Simulation summary

r2SCAN run on amorphous InGaZnO4 (cooled at 3 K/ps), O atom (neighbours Ga at 1.93 Å (which has 5 O), Zn at 2.00 Å (4 O), Ga at 2.00 Å (5 O), In at 2.32 Å (6 O); 2.28 Å from the defect) at an O vacancy holding one H (charge -1; as H on metal; the missing O was bonded to 1 In, 1 Ga and 2 Zn; nearest metals Zn at 1.6 Å, Zn at 1.9 Å, Ga at 2.2 Å, In at 2.6 Å and Ga at 3.0 Å) (remark: such values missed their lab check; a learned potential made the glass; metals trap two of the electrons, and in HSE06 such forms are almost never as stable as charge +1) finished: quadrupole coupling C_Q of ¹⁷O = 2.10 MHz, field-gradient asymmetry η = 0.37
r2SCAN run on amorphous InGaZnO_x (In/Ga/Zn molar ratio 1/3/2), O atom (bonded to 1 In and 2 Ga; 3.88 Å from the defect) at an O vacancy (charge +2; the missing O was bonded to 1 In, 1 Ga and 1 Zn; nearest metals Zn at 1.7 Å, Ga at 2.0 Å, In at 2.3 Å, Ga at 2.6 Å and Ga at 2.8 Å) (remark: such values missed their lab check; a learned potential made the glass) finished: quadrupole coupling C_Q of ¹⁷O = 5.05 MHz, field-gradient asymmetry η = 0.33
r2SCAN run on amorphous In-Ga-Zn oxide (In:Ga:Zn = 1:1:4), O atom (bonded to 3 In; to 3 In and 1 Zn without the defect; 3.19 Å from the defect) at interstitial H (charge -1; as H on metal; nearest metals In at 1.8 Å, Ga at 2.4 Å, Zn at 2.6 Å, Zn at 2.7 Å and Ga at 3.3 Å) (remark: such values missed their lab check; a learned potential made the glass; usually not the lowest form at this charge) finished: quadrupole coupling C_Q of ¹⁷O = -2.19 MHz, field-gradient asymmetry η = 0.84
HSE06 on r2SCAN geometries run on amorphous InGaZnO_x (In/Ga/Zn molar ratio 4/2/3), O atom (bonded to 2 In and 1 Ga; 2.77 Å from the defect) at an O vacancy (charge +2; the missing O was bonded to 3 In; nearest metals In at 2.3 Å, In at 2.4 Å, In at 2.7 Å, Ga at 3.0 Å and Zn at 3.1 Å) (remark: such values missed their lab check; a learned potential made the glass; includes a lasting rearrangement of the glass) finished: quadrupole coupling C_Q of ¹⁷O = 4.88 MHz
r2SCAN run on amorphous indium zinc oxide with an atomic In:Zn ratio of 1:3, O atom (bonded to 1 In and 3 Zn; 3.48 Å from the defect) at an O vacancy holding one H (charge -1; as H on metal; the missing O was bonded to 1 In and 3 Zn; nearest metals Zn at 1.5 Å, Zn at 1.7 Å, Zn at 1.8 Å, Zn at 2.6 Å and Zn at 2.9 Å) (remark: such values missed their lab check; a learned potential made the glass; metals trap two of the electrons, and in HSE06 such forms are almost never as stable as charge +1; the sign means little, as η is near 1) finished: quadrupole coupling C_Q of ¹⁷O = -2.17 MHz, field-gradient asymmetry η = 0.90
HSE06 on r2SCAN geometries run on amorphous indium gallium oxide with an atomic In:Ga ratio of 3:1, O atom (bonded to 3 In and 1 Ga; 3.02 Å from the defect) at an O vacancy (charge 0; the missing O was bonded to 3 In and 1 Ga; nearest metals In at 1.9 Å, In at 2.2 Å, In at 2.5 Å, Ga at 3.1 Å and Ga at 3.5 Å) (remark: such values missed their lab check; a learned potential made the glass; it may ionize in a larger cell; includes a lasting rearrangement of the glass) finished: quadrupole coupling C_Q of ¹⁷O = -2.92 MHz
HSE06 on r2SCAN geometries run on amorphous In-Ga-Zn oxide (In:Ga:Zn = 10:1:1), O atom (bonded to 4 In; 3.41 Å from the defect) at an O vacancy holding one H (charge -1; as H on metal; the missing O was bonded to 3 In; nearest metals In at 2.1 Å, In at 2.2 Å, In at 2.3 Å, In at 2.6 Å and In at 3.6 Å) (remark: such values missed their lab check; a learned potential made the glass; it may ionize in a larger cell; metals trap two of the electrons, and in HSE06 such forms are almost never as stable as charge +1) finished: quadrupole coupling C_Q of ¹⁷O = 3.38 MHz
HSE06 on r2SCAN geometries run on amorphous InGaZnO_x (In/Ga/Zn molar ratio 1/1/2), O atom (bonded to 1 In, 1 Ga and 1 Zn at 1.84 to 2.25 Å), defect-free, quenched sample 4 (remark: such values missed their lab check; a learned potential made the glass) finished: quadrupole coupling C_Q of ¹⁷O = 3.91 MHz
LAK on r2SCAN geometries run on amorphous InGaZnO_x (In/Ga/Zn molar ratio 3/1/2), O atom (bonded to 2 In and 1 Ga at 1.85 to 2.11 Å), defect-free, quenched sample 3 (remark: such values missed their lab check; a learned potential made the glass) finished: quadrupole coupling C_Q of ¹⁷O = 4.76 MHz
HSE06 on r2SCAN geometries run on amorphous InGaZnO_x (In/Ga/Zn molar ratio 1/3/6), O atom (bonded to 1 Ga and 3 Zn; 3.00 Å from the defect) at interstitial H (charge -1; as H on metal; nearest metals Ga at 1.6 Å, Zn at 1.9 Å, Zn at 2.6 Å, Ga at 2.7 Å and Ga at 3.1 Å) (remark: such values missed their lab check; a learned potential made the glass; usually not the lowest form at this charge) finished: quadrupole coupling C_Q of ¹⁷O = 2.63 MHz
HSE06 on r2SCAN geometries run on amorphous indium gallium oxide with an atomic In:Ga ratio of 2:1, O atom (bonded to 4 In; 2.59 Å from the defect) at interstitial H (charge -1; as H on metal; nearest metals In at 1.9 Å, In at 1.9 Å, Ga at 2.5 Å, Ga at 2.6 Å and In at 3.2 Å) (remark: such values missed their lab check; a learned potential made the glass; usually not the lowest form at this charge; includes a lasting rearrangement of the glass) finished: quadrupole coupling C_Q of ¹⁷O = -1.97 MHz